Simulation summary

LiMnF<sub>3</sub> (space group R3m) by r2SCAN+U => energy lowering from the trial's own spin structure to the most stable one found, whether collinear or non-collinear 0.6 meV per magnetic atom, energy gain of noncollinear order at fixed geometry 0.6 meV per magnetic atom, relative spin angle θ for the closest neighbors that are not collinear 120 °, E(lowest collinear) − E(noncollinear) 0.6 meV per magnetic atom, energy gain of noncoplanar order over the lowest coplanar or collinear state 0.0 meV per magnetic atom, ΔE = E(FM) − E(lowest order, noncollinear included) 5 meV per magnetic atom